{"formula": "MgZnO2", "sg": "P3m1", "case": "(11-20) surface, 8.2 Å film", "xc": "DFT-PBE", "ionization energy [eV]": 5.71}
{"formula": "GeSiO4", "sg": "I41md", "case": "(110) surface, 4.3 Å thin film", "xc": "DFT-PBEsol", "surface energy [J/m2]": 1.05}
{"formula": "HfZrSe2Te2", "sg": "Pm", "case": "free-standing 2D crystal, N = 2 layers", "xc": "PBE+D3(BJ)", "cleavage energy [J/m2]": 0.49}
{"formula": "MoSeTe", "sg": "Pmn21", "case": "substitutional As on the Te site (site 1 of 2), 12.5% As doping", "xc": "PBE+D3(BJ)", "density of states within about 0.4 eV of the Fermi level [states/eV per atom]": 0.337}